Calculated properties

- Si32C16O48H32 supercell representing OSG (SiCOH) with one CH2 bridge per three oxygen bridges, reaction Si-O + HF → Si-F + H-O of one molecule with one Si-O bond, at one 1.62 Å bond picked for a low product, with the attacked Si bonded to 4 O, and the leaving O to 2 Si at an angle of 162° to the bond, in the product: r2SCAN+rVV10 (remark: the glass is a bond-switching model) atoms-in-molecules (AIM) charge on the Si undergoing attack 3.28 e, Bader effective charge of the departing O atom -1.49 e, atoms-in-molecules (AIM) net charge of the molecule's fluorine -0.85 e, partial charge (Bader) on the transferred H 0.68 e
- the reaction CH3CHO* → CH2CHO* + H* on Cu(111): harmonic transition-state theory on RPBE//rev-vdW-DF2 log10 of the reverse reaction rate per site in s⁻¹ at unit coverages and 300 °C 7.2, log10 of the fraction of gas-phase collisions with the surface that lead to reaction at 300 °C -17.4
- missing O atom with H added, near the boundary of amorphous Al2O3 on amorphous In3GaZn2O8, 0.6 angstroms inside the In3GaZn2O8 (amorphous) from interface 2: hybrid DFT (HSE06) (remark: one site in one model; not checked against measurements) binding energy with respect to atomic H (positive = exothermic binding), q = +1 → +1 3.42 eV
- reaction Ti(N(CH3)2)2Cl2* → Ti(N(CH3)2)Cl2* + N(CH3)2* on Si-terminated C54-TiSi2(111) precovered with 17.6 Si per nm², slab area 1.36 × 10⁻¹⁴ cm² per cell: rev-vdW-DF2 (remark: the layer has a lower arrangement that the search missed; the saddle has no imaginary mode on a rigid slab; counts from the reactant's rearranged layer; the search may have missed a lower arrangement of the layer; DFT didn't follow the whole path) TS Ti···N distance (bond cleavage) 1.94 Å, net QTAIM charge on the adsorbate in the transition state -0.02 e, change in forward activation energy on including zero-point energy 0.01 eV
- free-standing 2H-MoS2 monolayer with Sb at the Mo site: hybrid DFT (HSE06) (remark: such sites, shapes and spins missed their lab check) shortest Sb–S interatomic distance at charge +1 2.48 Å, Sb Bader charge, charge state +1 1.63 e, total spin moment, charge state 0 1 Bohr magnetons, shortest Sb–S interatomic distance at charge 0 2.47 Å, Sb Bader charge, charge state 0 1.64 e, total spin moment, charge state -1 0.0 Bohr magnetons
- clean Ru(0001) vs. amorphous SiO2 with 4.1 OH/nm², initial uptake of RuO4 after the inhibitor (dimethylamino)trimethylsilane (100 Pa; a full layer wherever it stays), under 10 Pa of precursor: transition-state theory on rev-vdW-DF2//r2SCAN+rVV10 (no better than guessing on published processes) (remark: this method missed its lab check on sticking probabilities; first steps on ideal surfaces, not a film's selectivity; one patch of a glass that a learned potential made; the slab has a lower form; this approach missed its lab check on selectivity; uptake on Ru(0001) may be too high; uptake on SiO2 may be too high) log10[uptake rate on Ru(0001) / uptake rate on SiO2] at 150 °C 13.8, log10[uptake rate on Ru(0001) / uptake rate on SiO2] at 250 °C 12.8
- a-SiO2, one N2 molecule, deepest energy well in a single cell, centered 3.4 Å from the closest atom of the undisturbed matrix, with a closest contact of 3.27 Å between N and O: r2SCAN+rVV10 (remark: not checked against measurements; a learned potential made the glass) energy of solution from the gas phase (negative if energetically favourable) -0.31 eV, ΔZPE of dissolution 0.02 eV
- the aqueous cleavage of the Hf-N bond of Hf(OH)3-NHHf(OH)3 (a cluster model of the oxidised surface of a nitride of Hf) by water, 3 further explicit waters, in pure water, hydrolysis: PBE0-D3(BJ)/SMD//B3LYP-D4 (remark: this method missed its lab check; the change with temperature is unreliable; the metal has fewer neighbors than in many solids, so may react far more easily than its film; the metal may hold too few waters; ωB97M-V's barriers on metals are below measured ones; forms with a further bridge, which can be much lower, were left out) log10 k (Eyring, per bond, k in s⁻¹, 80 °C, pure water) 6.2, log10 k (Eyring, per bond, k in s⁻¹, 160 °C, pure water) 7.6
- amorphous InGaZnO4 of low density (5.24 g/cm³), O atom (bonded to 2 In, 1 Ga and 1 Zn; 2.90 Å from the defect) at an O vacancy holding two H (charge +2; as one H on metal and a hydroxyl; the missing O was bonded to 2 In and 2 Zn; nearest metals In at 2.0 Å, In at 2.2 Å, Zn at 2.2 Å, Zn at 2.3 Å and Ga at 3.4 Å): DFT (r2SCAN) (remark: not checked against measurements; a learned potential made the glass; without the cell's charged background, about 0.2 eV higher per unit of positive charge; with the core hole its sign may differ) O 1s binding energy shift in the initial-state approximation, relative to the O mean in the pristine film 0.54 eV, defect-induced initial-state shift in the O 1s binding energy of the same atom 0.33 eV
- gas-phase reaction SnCl3(OiPr) → SnHCl3 + Me2CO: transition-state theory on CCSD(T)//PBE0-D3(BJ) (remark: not checked against measurements) log10 of the first-order rate coefficient at the high-pressure limit, in s⁻¹, at 200 °C -8.7, log10 of the first-order rate coefficient at the high-pressure limit, in s⁻¹, at 300 °C -4.9, log10 of the first-order rate coefficient at the high-pressure limit, in s⁻¹, at 400 °C -2.2
- bare (100) face of W, one impact of a neutral 8 eV He atom, projectile launched perpendicular to the surface, aimed to miss top-layer tungsten by 0.77 Å and tungsten 1.5 Å deep by 1.23 Å, 0 K substrate, depths taken from the highest host atom, negative above it: r2SCAN molecular dynamics (remark: one trajectory, not a mean) slab KE at t = 20.1 fs 0.33 eV, slab KE at t = 23.9 fs 0.35 eV, slab KE at t = 31.1 fs 0.34 eV, slab KE at t = 37.9 fs 0.30 eV, slab KE at t = 41.3 fs 0.28 eV, slab KE at t = 48.1 fs 0.23 eV
- bare TiN (100) substrate, surface Ti atom (bonded to 5 N, and to Cl of the adsorbate; 0.1 Å above the adsorbate-free surface's top heavy atom) beside reacted HCl (split into Cl (on Ti) and H (on Ti)), adsorbed at a surface density of 0.86 × 10¹⁴ per cm²: PBEsol ΔSCF on r2SCAN+rVV10 geometries (remark: its lab check passed, but had no case like this; other products may be lower) ΔBE(Ti 2p3/2) vs. the substrate peak 0.48 eV